Calculated properties

When Al2CaSi2 (space group #164) (+2% biaxial strain in the (0001) plane) is calculated with PBEsol, the density of electronic states g(E) within roughly 0.2 eV on either side of the Fermi level is 0.171 states/eV per atom, the E_strain is 8.191 meV atom⁻¹ and the mean in-plane stress (negative in compression) is 3.039 GPa.